Simulation summary

Task: estimate the RPBE ΔSCF on r²SCAN+rVV10 geometries result for a surface Ir atom (bonded to 9 Ir, and to Ga of the adsorbate; 1.2 Å below the adsorbate-free surface's top heavy atom; one of 2 alike) beside reacted GaEt3 (split into C2H5Ga (on Ir and O), C2H5 (on O) and C2H5 (on Ir)) on Ir(111), with a quarter layer of O in fcc hollows (2×2) (coverage 0.98 per nm²) (remark: its lab check passed, but had no case like this; other products may be lower).
Answer: Ir 4f7/2 XPS peak position on a Fermi-referenced binding-energy scale calibrated with one measured line 60.43 eV and ΔBE(Ir 4f7/2) vs. the substrate peak -0.37 eV